compound; space group; case; theory; remark; result; measured
CN3Nb2V2; P3m1; (11-20) facet, 7.2 Å film; SevenNet-l3i5 (machine-learned potential); -; surface energy 2.10 J/m2; -
Cu2LaO4; I41/a; neutral interstitial He (He(i)), 28-atom cell; HSE06 hybrid DFT; -; net spin moment of the cell 4 μB; -
GaLaNi2; P63/mmc; (10-10) facet, 7.2 Å film; r2SCAN meta-GGA; -; theoretical band gap 0.00 eV; -
AsMg2PSr; Cmmm; -; TPSS; -; volume 23.8 Å³/atom; -
Ge2S3Se; Cm; Te replacing Se (Te(Se)), 1 in 6; MACE-MPA-0 (machine-learned potential); doubtful: it includes the strain energy of another functional's geometry; substitution energy 0.40 eV; -
BCa3O3P; P63/mmc; -; CAM-B3LYP; -; "theoretical widest gap near the Fermi level 5.998 eV; theoretical gap between filled and empty levels 5.998 eV"; -
BaCu4P2; C2/m; (110) facet, 7.6 Å film; r2SCAN+SOC; -; surface energy 0.87 J/m2; -
Al2Ga2SSe4Te; P1; -; HSE06 hybrid DFT; -; mean distance from Al to its 4 nearest neighbours 2.422 Å; -
EuGa; C2/m; -; PET-OMat-S (machine-learned potential); -; bulk modulus 35 GPa; -
Cu4Pt7; P-1; neutral vacant Cu site (Va(Cu)) (site 1 of 2), 33-atom cell; r2SCAN meta-GGA; -; "mean outward shift of the defect site's first shell of neighbours -0.021 Å; largest shift of a host atom 0.047 Å"; -
Mg6MnO8; Fm-3m; -; DFT (PBEsol); -; "elastic constant C44 115.7 GPa; largest spin moment on one atom 2.566 μB; Poisson's ratio (Hill average) 0.205"; -
2H-CuO2Sc; -; Ir replacing Cu (Ir(Cu)), 1 in 8; DFT (PBEsol); -; substitution energy 3.13 eV; -
InMg14Sn; P4/mmm; neutral interstitial N (N(i)), 32-atom cell, from the pure elements; WC; doubtful: it includes the strain energy of another functional's geometry; defect formation energy -2.00 eV; -
Ca2YAgSe4; P2/m; Br substituting for Se (next to 2 Ag, 3 Ca and 1 Y), 1 in 16; r2SCAN meta-GGA; -; "lattice constant a 7.170 Å; lattice constant b 4.154 Å; lattice constant c 7.179 Å; mean distance from the doped site to its 6 nearest neighbours 3.118 Å; change in volume per atom 0.089 %"; -
monoclinic OTi; -; -; r2SCAN meta-GGA; -; mean distance from Ti to its 4 nearest neighbours 2.077 Å; -
Co4SSb4Te3; P1; -; HSE06 hybrid DFT; doubtful: it includes the strain energy of another functional's geometry; energy of formation -0.22 eV/atom; -
MoCo2Pt; I-4m2; (100) surface, 3.7 Å film; PBEsol+DMFT; -; "largest lasting moment of a d shell in the paramagnet 1.187 μB; largest instantaneous moment of a d shell 1.906 μB; mass enhancement of the quasiparticles 2.603"; -
Ba3SeSrTe3; Amm2; -; PET-OMAD-S (machine-learned potential); -; "transverse speed of sound in a polycrystal 1.884 km/s; elastic Debye temperature 184.3 K"; -
GeNbTa; Pnma; (001) facet, 16.9 Å film; r2SCAN+SOC; -; theoretical band gap 0.00 eV; -
Ba2O6SnTi; Fm-3m; neutral interstitial H (H(i)), 40-atom cell; HLE16; -; "theoretical widest gap near the Fermi level 2.543 eV; theoretical gap between filled and empty levels 0.000 eV"; -
Na; Im-3m; -; r2SCAN meta-GGA; -; bulk modulus 8 GPa; bulk modulus = 6.6 GPa (isothermal)
O7Sr2V2; C2/m; Ta replacing vanadium (Ta(V)), 1 in 6; vdW-DF3-opt1; doubtful: it includes the strain energy of another functional's geometry; substitution energy -0.82 eV; -
Al6CuRu5; C2/m; Si replacing Al (Si(Al)) (next to 6 Al, 2 Cu and 6 Ru), 1 in 12; HSE06 hybrid DFT; -; density of states within about 0.4 eV of the Fermi level 0.237 states/eV per atom; -
PPd2; Cmc21; (010) facet, 8.3 Å film; HSE06 hybrid DFT; doubtful: it includes the strain energy of another functional's geometry; surface energy 0.99 J/m2; -